CoPtNi (P2/m, monoclinic)
functional: vdW-DF-cx
total magnetic moment per atom: 0.94 μB/atom

B20 RhGe (P213), (001) surface, 9.7 Å film
functional: DFT (PBE)
average DOS within approximately ±0.2 eV of the Fermi level: 0.552 states/eV per atom

GeSb2SeTe3 (R3m, rhombohedral), sheet, 2L
functional: rev-vdW-DF2
remark: doubtful
valence band maximum below the vacuum level: 4.99 eV

ordered Hf0.2Zr0.8N (R-3m, rhombohedral)
functional: MACE-MPA-0 (machine-learned potential)
incompressibility: 255 GPa

W3MoS7Se (P3m1, trigonal)
functional: GFN1-xTB (tight binding)
calculated largest gap near EF: 1.020 eV
calculated E_LUMO − E_HOMO: 1.020 eV

InGaAl2O6 (R3)
functional: DFT (PBEsol)
E_form: -2.43 eV atom⁻¹

Hf5ZrN6 (P2/m, monoclinic), C_N (site 1 of 4), 8.33% C doping
functional: DFT (PBEsol)
average DOS within approximately ±0.4 eV of the Fermi level: 0.283 states/eV per atom

hexagonal close-packed Al, neutral Va_Al, 36-atom supercell, elemental reference states
functional: MACE-MPA-0 (machine-learned potential)
formation energy E_f: 0.63 eV
experiment: Al (fcc, Fm-3m): vacancy formation energy 0.68 eV (muon trapping)

Ta2WRu (P4/mmm), (110) surface, 4.5 Å film
functional: DFT (PBEsol)
work function Φ: 4.53 eV

Sr2TiSnO6 (I4/m)
functional: SevenNet-0+D3(BJ) (machine-learned potential)
E_form: -2.83 eV atom⁻¹

TaTiRu2 (P4/mmm, tetragonal)
functional: DFT (PBEsol)
average volume per atom: 14.8 Å3/atom

Co2GeSi (P21), (001) surface, 13.4 Å film
functional: DFT (PBEsol)
work function Φ: 4.60 eV

MgZnO2 (I41/amd), (001) surface, 4.3 Å film
functional: HSE06@PBE
calculated Eg: 2.81 eV
experiment: Mg0.5Zn0.5O (alloy): band gap 4.5 eV (film)

Ba4Zr3SnP4Cl4, sheet
functional: SevenNet-l3i5 (machine-learned potential)
remark: doubtful: the cell and its end members may not have kept one structure
ΔE_mix vs. isostructural 2D BaSnPCl and 2D BaZrPCl: -35.19 meV/atom

ordered Hf0.5Zr0.5O2 (C2/m, monoclinic)
functional: SevenNet-l3i5 (machine-learned potential)
incompressibility: 179 GPa

AuCuSn2, (10-10) film, about 8 Å thick, with Sb for the outermost Sn
functional: LDA (VWN)
average DOS within approximately ±0.2 eV of the Fermi level: 0.394 states/eV per atom

TaOs2Al (Fm-3m, cubic)
functional: PET-OMAD-S (machine-learned potential)
average volume per atom: 14.6 Å3/atom

ordered Ge0.75Si0.25 (C2/m, monoclinic), neutral Va_Si, biaxially strained by +0.8% in the (100) plane ({111} in cubic notation), cell of 32 atoms, silicon-rich conditions
functional: DFT (PBEsol)
formation energy E_f: 2.56 eV

Al8As7Sb (Pm)
functional: HSE06+D3(BJ)
calculated largest gap near EF: 1.966 eV
calculated E_LUMO − E_HOMO: 1.966 eV

Hf2Zr2S4Te3Se, sheet
functional: DFT (PBEsol)
remark: doubtful: it includes the strain energy of another functional's geometry
E_form: -1.23 eV atom⁻¹

Sb2S3 (Pnma)
functional: DFT (r2SCAN)
calculated minimum vertical band gap: 1.345 eV
experiment: smallest direct gap 1.72 eV (single crystal, direct, optical absorption)

Li4Ag2PbBi (R3m), (11-20) surface, 7.1 Å film
functional: DFT (PBEsol)
mean nearest-neighbor separation: 2.726 Å
height difference between the highest and lowest nuclei in the film: 5.160 Å
minimum interatomic distance: 2.616 Å

YAl2Ge2 (P-3m1, trigonal), Sb_Ge, 1 out of 12
functional: PET-OMAD-S (machine-learned potential)
substitution energy: 0.66 eV

fcc Ag (111) surface, 21.5 Å thick
functional: DFT (PBE)
mean nearest-neighbor separation: 2.920 Å
height difference between the highest and lowest nuclei in the film: 19.06 Å
minimum interatomic distance: 2.915 Å